{"formula": "Co2 Ge2 Mo1 Si1 Ti3", "sg": "#6", "xc": "r2SCAN+rVV10", "remark": "doubtful: the cell and its end members may not have kept one structure", "E_mix (ref. Ti3MoCo2Si3 and Ti3MoCo2Ge3, both Amm2) [meV/atom]": 12.62}